crystal & space group & system & theory & remark & result \\
\hline
reaction TaCp(CO)4* + H* → Ta(CO)4* + CpH* on N-terminated ε-TaN(10-11) & - & - & r2SCAN+rVV10//rev-vdW-DF2 & the same calculation in rev-vdW-DF2 missed its lab check; only an estimate, as no saddle converged & activation barrier from the separately adsorbed reactants 0.95 eV \\
V_N + O near the Al$_{2}$O$_{3}$/GaN(0001) interface & - & 4.1 Å into the GaN from its (0001) gallium-face interface with Al$_{2}$O$_{3}$ (interface 1) & HSE06 hybrid DFT & one site in one model; not checked against measurements & passivation reaction energy (negative if exothermic) exchanging atoms with O2 molecules (Fermi level at mid-gap of GaN) -5.18 eV; passivation reaction energy (negative if exothermic) from H2O, releasing H2 (Fermi level at mid-gap of GaN) -2.56 eV \\
HfO$_{2}$ (hafnium dioxide) & Pca2$_{1}$, No. 29 & carbon–vacancy complex (C$_\text{O}$–V$_\text{O}$), charge +3, spin 1/2, on the O site with 3 Hf at a mean 2.10 Å and the O site with 4 Hf at a mean 2.18 Å, about C1 symmetry, nucleus: Hf with 7 O at 2.03 to 2.26 Å, 4.72 Å from the atom with the most spin & HSE06 hybrid DFT & the electron may be partly the host's own & net spin on the atom (in its Voronoi cell) 0.005 electrons; net d spin on the atom (in its PAW sphere) 0.004 electrons \\
the reaction Mo((CH3)3CN)2(N(CH3)2)2* → Mo((CH3)3CN)(N(CH3)2)2* + (CH3)3CN* on Mo(321) precovered with 7.8 O per nm² & - & 1.67 nm² cell & r2SCAN+rVV10//rev-vdW-DF2 & the same calculation in rev-vdW-DF2 missed its lab check on clean surfaces' barriers; the clean surface's value is doubtful & energy of the transition state less that on the clean surface, both relative to the gas 2.51 eV \\
wurtzite aluminium nitride & - & sulfur–zinc complex (S$_\text{N}$–Zn$_\text{Al}$), charge +1, spin 1/2, about Cs symmetry, nucleus: N with 3 Al at 1.85 to 1.89 Å and 1 Zn at 1.91 Å, 3.36 Å from the atom with the most spin, mean of 2 alike & PBEsol on HSE06 geometries & - & isotropic ¹⁴N hyperfine coupling a 0.83 MHz; axial ¹⁴N hyperfine coupling b (A∥ = a + 2b) 3.15 MHz; quadrupole coupling eQVzz/h of ¹⁴N 1.07 MHz; net spin on the atom (in its Voronoi cell) 0.061 electrons \\
loss of one H atom from adsorbed Rh(CH$_{2}$CHCH$_{2}$)$_{3}$ to the Rh(211) surface, leaving Rh(CH$_{2}$CHCH$_{2}$)$_{2}$(CH$_{2}$CHCH)* and H*, at a CO precoverage of 7.3 per nm² & - & supercell area of 1.78 nm² & rev-vdW-DF2 & this method missed its lab check on clean surfaces' barriers; the barrier may be too high, as the path starts above the reactants' lowest state; it binds differently on the clean surface & energy of the transition state less that on the clean surface, both relative to the gas 2.13 eV \\
H-saturated Ge(100)-(2×1) dimer surface, one H per dimer atom & - & reaction Ge-H* + MgCp2 → Ge-Mg(C5H5)* + CpH (ligand exchange on a hydrogen-ended surface), 1.28 nm² supercell & transition-state theory on ωB97M-V//r2SCAN+rVV10 & not checked against measurements & log10 of the rate constant of crossing the barrier in s⁻¹ (from the adsorbed state, 100 °C) -5.9; log10 of the rate constant of crossing the barrier in s⁻¹ (from the adsorbed state, 200 °C) -1.9; log10 of the rate constant of crossing the barrier in s⁻¹ (from the adsorbed state, 300 °C) 0.7; log10 of the rate constant of crossing the barrier in s⁻¹ (from the adsorbed state, 400 °C) 2.6 \\
TS1 for Ga–As cleavage by HF in the GaAs cluster model Ga(OH)$_{2}$(H$_{2}$O)-AsH$_{2}$ in aqueous solution & - & 1 further explicit water, etchant at 1 mol/L, a path on which the metal first binds the new group; at this point: Ga-F forms and 2 H transfers & ωB97M-V/SMD//B3LYP-D4 & - & Ga-As Wiberg bond order (bond to the leaving group) 0.94; intrinsic atomic orbital charge on the central Ga 1.05 e; intrinsic atomic orbital charge on the leaving As -0.15 e; Ga-F Wiberg bond order (forming bond) 0.22 \\
adsorbate-free β-Si$_{3}$N$_{4}$(0001) & - & F atom (bonded to Si of the surface; one of 3 alike) of reacted NF3 (split into N (on N) and 3 × F (on Si)), coverage = 0.67/nm2 & r2SCAN ΔSCF on r2SCAN+rVV10 geometries & its lab check passed, but had no case like this; the surface is metastable, as it has a lower form; other products may be lower & core-level F 1s binding energy (from the vacuum level of the adsorbate-free surface, calibrated to one measured line) 691.51 eV \\
HfSiO$_{4}$ with an amorphous structure & - & reaction Hf-O + H2S → Hf-SH + H-O of one molecule with one Hf-O bond, for one 2.09 Å Hf–O bond chosen for its low-energy transition state, attacked Hf coordinated by 6 O, leaving O by 3 Hf, Hf–O–Hf angles 97° and 151° to that bond & rev-vdW-DF2 on r2SCAN+rVV10 geometries & not checked against measurements; a learned potential made the glass; the search is unsure in glasses with a metal & energy of the molecule beside the bond before it reacts (relative to the free gas and the empty glass) -0.85 eV \\
polar orthorhombic (Pca21) Hf0.5Zr0.5O2 with Sc on 12.5% of the cation sites and compensating vacancies on 3.12% of the O sites & - & (111) film at 0% biaxial strain, one quasi-random Hf14Zr14Sc4O62 cell, uniform polarization reversal with oxygen crossing the cation planes, through Pbcm & r2SCAN+rVV10 & this method missed its lab check; real films switch at far lower fields & intrinsic coercive field from the path's steepest slope (forward) 19.9 MV/cm; intrinsic coercive field from the path's steepest slope (backward) 18.0 MV/cm \\
exchange reaction CuI(g) + Al(CH$_{3}$)$_{2}$Cl(g) → CuCl(g) + Al(CH$_{3}$)$_{2}$I(g) & - & - & collision-limit rate theory on ωB97M-V//ωB97X-D3(BJ) & not checked against measurements; no saddle was found, and the real rate may be far lower; the pair may be trapped as a complex & log10 of an upper bound on the rate constant in cm³ molecule⁻¹ s⁻¹ (100 °C, high-pressure limit) -17.3; log10 of an upper bound on the rate constant in cm³ molecule⁻¹ s⁻¹ (200 °C, high-pressure limit) -15.6; log10 of an upper bound on the rate constant in cm³ molecule⁻¹ s⁻¹ (300 °C, high-pressure limit) -14.5; log10 of an upper bound on the rate constant in cm³ molecule⁻¹ s⁻¹ (400 °C, high-pressure limit) -13.8 \\
amorphous In-Ga oxide (In:Ga = 2:1) & - & O atom (bonded to 2 In and 1 Ga; 2.45 Å from the defect) at interstitial H (charge -1; as H on metal; nearest metals In at 1.9 Å, In at 2.3 Å, Ga at 3.0 Å, Ga at 3.1 Å and In at 3.2 Å) & r2SCAN meta-GGA & not checked against measurements; a learned potential made the glass; usually not the lowest form at this charge; without the cell's charged background, about 0.2 eV higher per unit of positive charge; with the core hole its sign may differ & initial-state O 1s binding-energy shift (relative to its element's mean in the defect-free film) -0.36 eV; initial-state O 1s binding-energy shift (relative to the same atom without the defect) -0.41 eV \\
thermal atomic layer deposition of ruthenium on Ru(0001) from ruthenium acetylacetonate (Ru(acac)3) and HCOOH & - & doses: 10 Pa for 2 s then 100 Pa for 10 s, with 5 s purges, acac: acetylacetonate & a mean-field microkinetic model on optB88-vdW//rev-vdW-DF2 (worse than guessing on published processes) & this model missed its lab check; the model has no sink for the precursor's carbon, so any that stays limits growth; no growth of Ru, with solid C favoured; that may be false, as this functional puts deposition too far uphill & net Ru growth per cycle (200 °C) 0.012 atoms/nm² \\
gaseous RhI3 & - & name: rhodium triiodide & binary-encounter-Bethe (BEB) theory on Hartree-Fock orbitals with an ωB97M-V threshold & not checked against measurements; a ground state's spin is unsure & electron-impact ionization rate coefficient (Maxwellian electrons, kT = 2 eV) 1.3e-15 m³/s; electron-impact ionization rate coefficient (Maxwellian electrons, kT = 3 eV) 8.4e-15 m³/s \\
amorphous SiO2 with 4.1 OH per nm² & - & band of the O-H stretch of weakly hydrogen-bonded OH bonded to Si (one mode per cell) at the reacting site after the step O-H* + O-Si(nPr)Cl2* → (O)2Si(nPr)Cl* + HCl (earlier: Si(nPr)Cl3 binds at O-H and loses Cl as HCl), 1.5 nm² cell & rev-vdW-DF2 & one small patch, and a learned potential made the glass; the product may have lower forms & mean length of the stretching bonds 0.974 Å \\